Computed values

formula; method; remark; bond dissociation energy at 0 K [eV]
the gas-phase dissociation CrBr3 → CrBr2 + Br; ωB97M-V//ωB97X-D3(BJ); not checked against measurements; 2.06
gas-phase dissociation InMe(OiPr) → In(OiPr) + CH3; ωB97M-V//ωB97X-D3(BJ); not checked against measurements; 0.67